hexagonal PbCaLi (space group P-6m2) by r2SCAN → ħω_p 2.6 eV, square root of the mean-square Fermi velocity 0.46 ×10⁶ m/s, density of states at the Fermi level for both spins 0.32 per eV per atom, total e–ph coupling constant 0.30, λtr 0.31, λtr-weighted median phonon energy 8.7 meV
B11 AgZr by r2SCAN → ħω_p 4.5 eV, square root of the mean-square Fermi velocity 0.53 ×10⁶ m/s, density of states at the Fermi level for both spins 0.55 per eV per atom, total e–ph coupling constant 0.28, λtr 0.29, λtr-weighted median phonon energy 15 meV
HoAuIn (space group P-62m) by r2SCAN → ħω_p 3.5 eV, square root of the mean-square Fermi velocity 0.58 ×10⁶ m/s, ħω_ln 7.0 meV, α²F(ω)/ω-weighted RMS phonon energy 9.5 meV, λ⟨(ħω)²⟩ 28 meV², phonon energy ħω where cumulative λ(ω) reaches λ/2 7.4 meV
tetragonal Ir5Sc2P2 (space group P4/mmm) by r2SCAN → ħω_p 3.4 eV, square root of the mean-square Fermi velocity 0.46 ×10⁶ m/s, density of states at the Fermi level for both spins 0.31 per eV per atom, total e–ph coupling constant 0.24, λtr 0.24, λtr-weighted median phonon energy 16 meV
Ni3Sn (space group P63/mmc) by PBEsol + spin-orbit coupling → ħω_p 4.0 eV, square root of the mean-square Fermi velocity 0.37 ×10⁶ m/s, ħω_ln 18 meV, α²F(ω)/ω-weighted RMS phonon energy 20 meV, λ⟨(ħω)²⟩ 61 meV², phonon energy ħω where cumulative λ(ω) reaches λ/2 19 meV
orthorhombic Sc4GeTe3 (space group Cmmm) by PBEsol + spin-orbit coupling → ħω_p 3.4 eV, square root of the mean-square Fermi velocity 0.46 ×10⁶ m/s, density of states at the Fermi level for both spins 0.49 per eV per atom, total e–ph coupling constant 0.28, λtr 0.33, λtr-weighted median phonon energy 17 meV
Heusler GaMnRu2 by PBEsol → plasma energy ħω_p per spin 1.8 eV, single-spin density of states at the Fermi energy 0.18 per eV per atom, spin-resolved e–ph coupling parameter, either spin 0.19, transport EPC parameter in each spin channel 0.19
tetragonal Pd2YGe2 (space group I4/mmm) by r2SCAN → ħω_p 5.5 eV, square root of the mean-square Fermi velocity 0.68 ×10⁶ m/s, density of states at the Fermi level for both spins 0.45 per eV per atom, total e–ph coupling constant 0.51, λtr 0.54, λtr-weighted median phonon energy 11 meV